Calculations on a Ga atom (bonded to 4 O; 3.81 Å from the defect) at interstitial H (charge +1; as a hydroxyl; nearest metals Zn at 2.5 Å, Zn at 2.6 Å, In at 2.7 Å, In at 2.8 Å and Ga at 2.9 Å) in amorphous InGaZnO_x (In/Ga/Zn molar ratio 1/1/2) with LAK on r2SCAN geometries (remark: such values missed their lab check; a learned potential made the glass; includes a lasting rearrangement of the glass) yield a NQCC C_Q for Ga-71 of 12.9 MHz.

Calculations on an O atom (bonded to 1 Ga and 2 Zn at 1.83 to 1.94 Å) in amorphous InGaZnO_x (In/Ga/Zn molar ratio 1/3/6) (quenched sample no. 3, free of defects) with r2SCAN with semicore states (remark: such values missed their lab check; a learned potential made the glass) yield a C_Q (e²qQ/h) of ¹⁷O of 5.31 MHz.

Calculations on Al on the N site (Al$_\text{N}$) in AlN (charge +1, spin 3/2, about C3v symmetry, nucleus: Al with 4 Al at 2.37 to 2.39 Å, part of the defect and with the most spin) with HSE06 (remark: the isotropic part lacks core polarization) yield a ²⁷Al principal hyperfine constant A$_{ii}$ (smallest in magnitude) of 61.4 MHz, an intermediate-magnitude principal value of the ²⁷Al hyperfine tensor of 63.4 MHz and a largest-magnitude principal value of the ²⁷Al hyperfine tensor of 63.4 MHz.

With optB88-vdW//rev-vdW-DF2, we obtain for Al(CH3)Cl2 adsorbed on Al-terminated γ-TiAl(110) (remark: the same calculation in rev-vdW-DF2 missed its lab check on binding energies) a free energy of adsorption with harmonic vibrational contributions at 200 °C and 10 Pa of -0.42 eV, a free energy of adsorption with harmonic vibrational contributions at 300 °C and 10 Pa of -0.15 eV and a free energy of adsorption with harmonic vibrational contributions at 400 °C and 10 Pa of 0.11 eV.

Calculations on Si at the Σ13 (320)[001] symmetric tilt grain boundary in fcc Cu (one solute per 0.69 nm² of boundary area) with PBEsol (remark: the same calculation in r2SCAN missed its lab check) yield an energy change on moving the solute from a substitutional site in bulk Cu to the most stable segregation site of -0.31 eV.

With LC-ωPBE-D3(BJ)/SMD//B3LYP-D4 with no outer waters, we obtain for the aqueous conversion of [Ce(C2H3O2)(H2O)7]²⁺ (tricapped trigonal prismatic, doublet, ligand bound by 2 carboxyl O) to [Ce(C2H3O2)(H2O)8]²⁺ (capped square antiprismatic, doublet, ligand bound by 1 carboxyl O) (balanced by liquid water; ligand, in any protonation state: acetate) (remark: not checked against measurements) a ΔG°(25 °C) of 8.7 kJ/mol.

With PBEsol, we obtain for the 180° DW on (21$\bar{3}$0) in wurtzite-type CuI (an IDB* broken by a kink at every 2.5 cells, which steps forward by shifting these kinks along, with both directions across the polar axis strained by -3%) (remark: not checked against measurements) a polarization difference across the domain wall of 58.6 μC/cm2.

With DD-RSH-CAM, we obtain for a B-for-O substitution (B$_\text{O}$) in m-HfO$_{2}$ (Wyckoff 4e, neighbour shell 3 × Hf + 1 × O, d$_{avg}$ = 2.19 Å) a (3+/+) level relative to the valence band maximum of 4.41 eV, a (3+/+) level's depth below the conduction band minimum of 2.37 eV, a (−/3−) level relative to the valence band maximum of 5.56 eV and a (−/3−) level's depth below the conduction band minimum of 1.23 eV.

Calculations on Sb_Si at the 90° Shockley partial in Si (Fd$\bar{3}$m, cubic) (Burgers vector 1/6⟨112⟩, line along ⟨110⟩, glide plane (111), core structure: glide set, with the single-period reconstruction, one defect per 15.4 Å of line) with r²SCAN yield a distance between antimony and its closest atom in the bulk, charge +1 of 2.56 Å and a Lowdin charge of Sb, bulk defect in charge state +1 of 0.34 e.

Calculations on O migration by the interstitial mechanism in Rh (Fm-3m) (path: the lowest for long-range travel) with PBEsol yield an E$_{mig}$ of 1.49 eV.

With scalar-relativistic r2SCAN, we obtain for a free pair of neutral arsenic and krypton atoms (for the lowest-energy unrestricted determinant found) a spin-squared expectation value ⟨S²⟩ at 1.3 Å of 0.76, a spin-squared expectation value ⟨S²⟩ at 1.4 Å of 0.76, a spin-squared expectation value ⟨S²⟩ at 1.5 Å of 0.76, a spin-squared expectation value ⟨S²⟩ at 1.6 Å of 0.76, a spin-squared expectation value ⟨S²⟩ at 1.8 Å of 0.76 and a spin-squared expectation value ⟨S²⟩ at 2 Å of 0.76.

With HSE06-D3(BJ)//r2SCAN+rVV10, we obtain for the reaction O-H* + Ru(C6H6)(chd) → O-Ru(C6H6)(chd·H)* (Ru(C6H6)(chd) = (benzene)(1,3-cyclohexadiene)ruthenium) at a full inhibitor layer of (dimethylamino)trimethylsilane (bound by SiMe3(NMe2) + H* → SiC3H9* + C2H7N; 2.8 per nm²) on amorphous SiO$_{2}$ surface bearing 4.1 OH groups per nm² (1.45 nm² periodic slab model) (remark: not checked against measurements; a spectator ligand has slipped on or left its metal; one patch of a glass that a learned potential made; the slab has a lower form) an E$_{TS}$ − E(separated reactants) of 3.09 eV, a surface reaction barrier starting from the adsorbed state of 3.77 eV, an E$_{TS}$(inhibited) − E$_{TS}$(uninhibited), each at its best site of 3.42 eV and a reaction energy before product desorption, relative to the separated reactants of 2.48 eV.

With HSE06 on r2SCAN geometries, we obtain for a Ga atom (with a share of the trapped electrons; neighbours O at 1.83, 1.89 and 1.91 Å; nearest metal In at 2.66 Å; 1.68 Å from the defect) at an O vacancy (charge 0; the missing O was bonded to 1 In, 1 Ga and 1 Zn; nearest metals In at 1.6 Å, Ga at 1.7 Å, Zn at 2.2 Å, Zn at 3.0 Å and Ga at 3.6 Å) in glassy InGaZnO$_{4}$ (remark: such values missed their lab check; a learned potential made the glass) a NQCC C_Q for Ga-71 of -11.8 MHz and a η (EFG) of 0.78.

With binary-encounter-Bethe (BEB) theory on Hartree-Fock orbitals with an ωB97M-V threshold, we obtain for gaseous SiHI2 (name: diiodosilyl radical) (remark: not checked against measurements) a peak electron-impact TICS of 14.1 Å² and an E(σ$_{max}$) for electron-impact ionization of 54 eV.

With HSE06 on r2SCAN geometries, we obtain for Te-substituted 4H-SiC (P63mc, dopant concentration 7.6×10²⁰ cm⁻³, 1.56% of Si positions) (charge-neutral periodic doping, hexagonal site bonded to 4 carbon atoms, cell fixed to the undoped r2SCAN lattice, dopant site symmetry 3m, no spin-orbit interaction) (remark: not checked against measurements; another form is close in energy, and other methods may prefer it) a doped-to-undoped conduction band velocity ratio at the filling level for one electron per dopant, corrected for supercell band folding of 0.97, a conduction-band unfolding weight at the nominal Fermi energy for one electron per impurity of 79 %, a Te contribution to the conduction band at the energy reached by filling it with one electron per dopant of 4.7 % and a conduction-band character from the original atom on the dopant site before substitution, at the one-electron-per-dopant Fermi level of 1.1 %.

Calculations on nitrogen substituting for oxygen in amorphous In$_{2}$O$_{3}$ (former O site (4 × In, originally 2.12, 2.13, 2.26, 2.36 Å), E$_{F}$ at CB edge, vs. 1/2 N$_{2}$ and 1/2 O$_{2}$) with DD-PBE0 (remark: a learned potential made the glass; not checked against measurements, and a related check on crystals missed; one site in one model) yield a formation energy at charge +1 of 5.48 eV and a formation energy at charge -1 of 3.97 eV.

With r²SCAN, we obtain for an In atom (with a share of the trapped electrons; neighbours O at 2.19, 2.20, 2.27, 2.40 and 2.57 Å; nearest metal In at 2.99 Å; 1.76 Å from the defect) at an O vacancy (charge 0; the missing O was bonded to 4 In; nearest metals In at 1.8 Å, In at 2.0 Å, In at 2.8 Å, In at 2.8 Å and In at 3.7 Å) in amorphous In-Zn oxide (In:Zn = 5:1) (remark: a learned potential made the glass; the structure isn't a minimum in HSE06; it may ionize in a larger cell; includes a lasting rearrangement of the glass) a gain ΔN$_{s}$ in sphere-integrated s-state occupation, referenced to the same atom in the defect-free system of 0.08.

Calculations on NO on Al/Co-terminated CoAl(110) with rev-vdW-DF2 (remark: this method missed its lab check) yield an adsorption energy E$_{ads}$ (negative = bound) of -2.72 eV and a formation energy E$_{f}$ with respect to gaseous NH$_{3}$, H$_{2}$O and H$_{2}$ of 1.50 eV.

Calculations on wurtzite AlN doped with 41.7% Sc on the cation sites, with the dopants aligned in continuous columns along the c axis (fully relaxed Al$_{28}$Sc$_{20}$N$_{48}$ supercell) with LDA yield an a-axis length of 3.297 Å and a lattice parameter c of 4.851 Å.

Calculations on antiperovskite AlLa$_{3}$N (structure optimized with r2SCAN) with r2SCAN + spin-orbit coupling + Boltzmann transport with a constant mean free path (remark: not checked against measurements; without dispersion, so weakly bound layers or chains may lie too far apart) yield a [ρ(B) − ρ(0)]/ρ(0) (orbital, B ⊥ J, mean of three axes, Bλ = 100 T nm) of 1.0 %, a [ρ(B) − ρ(0)]/ρ(0) (orbital, B ⊥ J, mean of three axes, Bλ = 1000 T nm) of 24 %, an orbital Δρ/ρ (B ∥ I, three-axis average, Bℓ = 100 T nm) of 0.33 % and an orbital Δρ/ρ (B ∥ I, three-axis average, Bℓ = 1000 T nm) of 4.3 %.

With HSE06 band edges on the r2SCAN+rVV10 line-up, we obtain for a shorted capacitor of wurtzite Al0.67Sc0.33N (0001) between N-ended TaN(111) electrodes (8 cation planes thick, ordered alloy with zigzag chains of the rarer cation, rock-salt TaN strained to fit the film, abrupt single-domain model) (remark: this method missed its lab check; the electrode is strained by up to 5.4%; an electrode reconstructed) a conduction-band offset from the electrode Fermi level (P away from the interface) of 1.67 eV, a conduction-band offset from the electrode Fermi level (P toward the interface) of 1.63 eV, a hole barrier height for polarization directed away from the interface of 2.58 eV and a hole barrier Φ$_{h}$ at the interface with positive bound polarization charge of 2.62 eV.

With ωB97X-D3(BJ), we obtain for gaseous MoO2Cl2(AsH3) (name: (arsine)dichlorodioxomolybdenum) a Hirshfeld charge of the molybdenum atom of 0.81 e, a charge on each oxygen atom by Hirshfeld partitioning of -0.30 e, a charge on each chlorine atom by Hirshfeld partitioning of -0.19 e and a Hirshfeld charge on the arsine ligand of 0.17 e.

Calculations on the reactant complex of the gas-phase protolysis Si(CH3)3(N(CH3)2) + HCl → SiCl(CH3)3 + HN(CH3)2 (S = 0) with ωB97X-D3(BJ) yield a separation of the hydrogen and nitrogen atoms between which the reaction forms a bond of 1.14 Å and a H–N Mayer BO (bond made in the reaction) of 0.60.

Calculations on the gas-phase reaction Mg(EtCp)2 + H2O → Mg(EtCp)(OH) + EtCpH with transition-state theory on r2SCAN-D4//PBE0-D3(BJ) (remark: not checked against measurements; the saddle lies below the separated products; the barrier from the reactants' complex may be much higher) yield a log10 of the pseudo-first-order rate constant in s⁻¹ at 100 Pa of co-reactant and 200 °C of 2.4, a log10 of the pseudo-first-order rate constant in s⁻¹ at 100 Pa of co-reactant and 300 °C of 2.4 and a log10 of the pseudo-first-order rate constant in s⁻¹ at 100 Pa of co-reactant and 400 °C of 2.5.

Calculations on the gas-phase reaction HfCl4 + Si(OSiH3)3 → HfCl3 + SiCl(OSiH3)3 (second reactant: a molecular model of an E′ centre, which is a threefold Si with an unpaired electron; surface modeled: silica) with transition-state theory with Eckart tunneling on PBE0-D3(BJ)//ωB97X-D3(BJ) (remark: not checked against measurements; another of the model's groups binds in the highest saddle, which may lie too low; overstated, as the saddle lies below the reactants; strong spin-orbit coupling is left out) yield a log₁₀[k$_{∞}$(100 °C)/(cm³ molec⁻¹ s⁻¹)] of -13.5, a log₁₀[k$_{∞}$(200 °C)/(cm³ molec⁻¹ s⁻¹)] of -14.1, a log₁₀[k$_{∞}$(300 °C)/(cm³ molec⁻¹ s⁻¹)] of -14.4 and a log₁₀[k$_{∞}$(400 °C)/(cm³ molec⁻¹ s⁻¹)] of -14.6.

With r2SCAN on r2SCAN+rVV10 geometries, we obtain for a surface Al atom (bonded to 5 O, and to O of the adsorbate; 2.0 Å below the adsorbate-free surface's top heavy atom) beside intact adsorbed MeOH on amorphous Al2O3 with 7.2 OH per nm² (coverage 0.90 per nm²) (remark: one small patch, and a learned potential made the glass; the surface is metastable, as it has a lower form) an Al Bader charge (ground state) of 2.52 e and a Bader charge of Al with the core hole (hole charge included) of 2.97 e.

With ωB97X-D3(BJ), we obtain for gaseous Hf(OMe)4(OH2)⁻ (doublet, anion of: aquatetramethoxohafnium) (remark: more diffuse functions might bind the anion more; the ion is at best metastable) a zero point energy (ZPE) of 5.125 eV.

Calculations on the reaction [C2H3O2]H* + Ru(EtCp)2 → [C2H3O2]Ru(EtCp)* + EtCpH (Ru(EtCp)2 = bis(ethylcyclopentadienyl)ruthenium) at a full inhibitor layer of acetic acid (bound by AcOH + OH* → C2H3O2* + H2O; 3.9 per nm²), less one molecule per cell, on amorphous Ta2O5 with 4.7 OH per nm² (1.27 nm² cell, gas at 10 Pa) with transition-state theory on ωB97M-V//r2SCAN+rVV10 (remark: not checked against measurements; from a constrained structure, not a true saddle; its electronic state is in doubt; one patch of a glass that a learned potential made; the slab has a lower form; with estimated vibrations) yield a log10 of the site-normalised net rate (s⁻¹) at 150 °C, parallel reactions not considered of -19.0, a log10 of the site-normalised net rate (s⁻¹) at 250 °C, parallel reactions not considered of -13.3 and a log10 of the site-normalised net rate (s⁻¹) at 350 °C, parallel reactions not considered of -11.3.

Calculations on the reactant complex in the gas-phase reaction of MoOF$_{4}$ with HOSiH$_{2}$OSiH$_{2}$OH to give Mo(OSiH$_{2}$OSiH$_{2}$OH)(OH)F$_{4}$ (singlet; second reactant: a molecular model of a pair of neighbouring silanols; surface modeled: silica) with PBE0-D3(BJ)//ωB97X-D3(BJ) (remark: not checked against measurements) yield a H − H(separated reactants) at 298 K of -72.1 kJ/mol.

With r2SCAN+rVV10, we obtain for the reaction SnH4(g) → SnH3* + H* (dissociative adsorption) at neighbouring atoms of two dimers in one row (bare Ge and bare Ge) on clean Ge(001)-(2×1) (2.56 nm² simulation cell) a ΔE$_{ZPE}$ of adsorption, prior to reaction of 0.03 eV and a zero-point correction to ΔE$_{rxn}$, from the separated reactants to the product of 0.05 eV.

Calculations on Mg at an interstitial site (Mg$_\text{i}$) in AlSb with HSE06 (remark: a lower state may be missing; the guest may have taken a host atom's site; a further charge may be stable; this method missed its lab check) yield a minimum stable charge q$_{min}$ of 0.00 e.

Calculations on the reaction Ir(cod)Cp(g) + 5/4 CH3CH2OH(g) → Ir(s) + 13/8 cod(g) + 5/4 CH3CHO(g) (cod: 1,5-cyclooctadiene) with ωB97M(2) with measured sublimation enthalpies (remark: the same calculation in ωB97M-V missed its lab check) yield a ΔH_298K for the reaction of 1.17 eV.